## the gas-phase ion-pair formation e⁻ + SeH(vinyl) → Se(vinyl)⁺ (rearranged) + H⁻ + e⁻
B2GP-PLYP-D3(BJ)//ωB97X-D3(BJ) results
remark: not checked against measurements; a ground state's spin is unsure
Eth (thermochemical, 0 K): 10.96 eV

## B(NH2)2 + H⁺ + 2e⁻ channel in the electron ionization of gas-phase BH(NH2)2
PBE0-D3(BJ)//ωB97X-D3(BJ) results
remark: not checked against measurements
Eth (thermochemical, 0 K): 18.00 eV

## gas-phase dissociative ionization e⁻ + SrCp → Sr + Cp⁺ + 2 e⁻
ωB97M-V//ωB97X-D3(BJ) results
remark: not checked against measurements
Eth (thermochemical, 0 K): 11.18 eV

## electron-impact cracking of SiHFClBr gas to SiHClBr⁺ + F + 2e⁻
B2GP-PLYP-D3(BJ)//ωB97X-D3(BJ) results
remark: not checked against measurements
Eth (thermochemical, 0 K): 14.18 eV

## gas-phase reaction e + Pd(CO)3 → CO⁺ + Pd(CO)2 + 2e
r2SCAN-D4//ωB97X-D3(BJ) results
remark: not checked against measurements
Eth (thermochemical, 0 K): 14.79 eV

## gas-phase dissociative ionization e⁻ + YHEt2 → YHEt + C2H5⁺ + 2 e⁻
r2SCAN-D4//ωB97X-D3(BJ) results
remark: not checked against measurements
Eth (thermochemical, 0 K): 10.93 eV

## gas-phase dissociative electron attachment e⁻ + GeMe3(OSiH3) → GeMe2(OSiH3) + CH3⁻
r2SCAN-D4//ωB97X-D3(BJ) results
remark: not checked against measurements
Eth (thermochemical, 0 K): 3.29 eV

## gas-phase dissociative ionization e⁻ + HfCl3(NHMe) → HfCl2(NHMe)⁺ + Cl + 2 e⁻
B2GP-PLYP-D3(BJ)//ωB97X-D3(BJ) results
remark: not checked against measurements
Eth (thermochemical, 0 K): 12.22 eV

## gas-phase dipolar dissociation e⁻ + W(CO)4(N2) → W(CO)4⁻ + N2⁺ + e⁻
ωB97M-V//ωB97X-D3(BJ) results
remark: not checked against measurements
Eth (thermochemical, 0 K): 15.05 eV

## electron-impact cracking of TeS2 gas to TeS⁺ + S + 2e⁻
PBE0-D3(BJ)//ωB97X-D3(BJ) results
remark: not checked against measurements
Eth (thermochemical, 0 K): 11.34 eV

## the gas-phase dissociative electron attachment e⁻ + SiF(NH2)3 → SiF(NH2)2⁻ + NH2
ωB97M-V//ωB97X-D3(BJ) results
remark: not checked against measurements
Eth (thermochemical, 0 K): 3.73 eV

## formation of the Si(NCO)2⁺/NCO⁻ ion pair in electron collisions with free Si(NCO)3 molecules
B2GP-PLYP-D3(BJ)//ωB97X-D3(BJ) results
remark: not checked against measurements
Eth (thermochemical, 0 K): 8.85 eV

## electron-impact cracking of CCl2Br2 gas to CClBr2⁺ + Cl + 2e⁻
B2GP-PLYP-D3(BJ)//ωB97X-D3(BJ) results
remark: this method's mean absolute error is over its lab check's limit
Eth (thermochemical, 0 K): 10.65 eV

## dissociative attachment process e + MoO2S → S + MoO2⁻ in the gas phase
ωB97M-V//ωB97X-D3(BJ) results
remark: not checked against measurements
Eth (thermochemical, 0 K): 1.92 eV

## the gas-phase ion-pair formation e⁻ + C6H6 → Ph⁺ + H⁻ + e⁻, parent molecule: benzene
r2SCAN-D4//ωB97X-D3(BJ) results
remark: not checked against measurements
Eth (thermochemical, 0 K): 12.12 eV

## gas-phase dissociative electron attachment e⁻ + AlMe2(CH2tBu) → AlMe(CH2tBu)⁻ + CH3
PBE0-D3(BJ)//ωB97X-D3(BJ) results
remark: not checked against measurements
Eth (thermochemical, 0 K): 2.49 eV